Calculated properties

Compound & Space group & Case & Method & Result \\
\hline
ZrIrIn5 & P4/mmm & neutral Ir vacancy, 28-atom cell & r2SCAN meta-GGA & density of states N(E) averaged over approximately E$_F$ ± 0.4 eV 0.413 states/eV per atom \\
Ti$_2$VCN$_2$ & I4mm & substitutional O on the C site, 1 of 5 replaced & r2SCAN meta-GGA & density of states N(E) averaged over approximately E$_F$ ± 0.4 eV 0.432 states/eV per atom; spin polarization ratio near the Fermi energy 21.91 %; total magnetic moment per cell 6.107 μ_B; largest on-site spin moment 1.371 μ_B \\